Within LDA on r2SCAN+rVV10 geometries, a free-standing (101) slab of tetragonal (P42/nmc) HfO2 with 5 cation layers (indexed on a 3.6 × 3.6 × 5.2 Å cell, in-plane lattice relaxed, with areas as cut, bare) (remark: not checked against measurements; the film left that phase as it relaxed, and what it became depends on the search) is found to have a surface excess energy per unit area relative to the parent crystal, averaged over both sides of 0.996 J m-2, an energy above the bulk monoclinic (P21/c) polymorph of 392.5 meV per cation and a magnitude of the vacuum-level offset between the two faces of 0.01 eV.
a freestanding (111)-oriented Hf0.5Zr0.5O2 thin film 5 cation layers thick, cut from the ferroelectric orthorhombic Pca2_1 phase (polar axis c, Hf and Zr in alternate planes, with 1 HCl taken up on each face per 45 Å² cell) was studied in LDA on r2SCAN+rVV10 geometries (remark: not checked against measurements; includes the effect of the field from its faces' net charge), where its surface excess energy per unit area relative to the parent crystal and gaseous HCl at 0 K, averaged over both sides equals 0.830 J m-2, its energy with respect to the bulk monoclinic (P21/c) phase and isolated HCl at 0 K equals 278.6 meV per cation and its adsorption energy per HCl relative to the bare film (negative if favorable) equals -2.152 eV.
the 2-cation-layer unsupported (112) slab of anatase TiO2 (space group I41/amd) (bare) was studied in LDA on r2SCAN+rVV10 geometries (remark: not checked against measurements; the film left that phase as it relaxed, and what it became depends on the search), where its surface excess energy per unit area relative to the parent crystal, averaged over both sides equals 0.843 J m-2 and its magnitude of the vacuum-level offset between the two faces equals 0.00 eV.
Within PBEsol on r2SCAN+rVV10 geometries, a free-standing (111) film of 5 cation layers cut from polar orthorhombic (Pca21) ZrO2 (polar axis c, with 3 H2O taken up on each face per 46 Å² cell) (remark: not checked against measurements; includes the effect of the field from its faces' net charge) is found to have a surface excess energy per unit area relative to the parent crystal and gaseous H2O at 0 K, averaged over both sides of -0.004 J m-2 and an energy with respect to the bulk monoclinic (P21/c) phase and isolated H2O at 0 K of 51.2 meV per cation.
Within one-shot HSE06 on r2SCAN+rVV10 orbitals and geometries, a free-standing (-201) film of 2 cation layers cut from θ (C2/m) Al2O3 (indexed on a 11.8 × 2.9 × 5.6 Å cell, bare) (remark: not checked against measurements; the film left that phase as it relaxed, and what it became depends on the search) is found to have a surface excess energy per unit area relative to the parent crystal, averaged over both sides of 0.883 J m-2 and an energy relative to the bulk α (corundum, R-3c) phase of 611.7 meV per cation.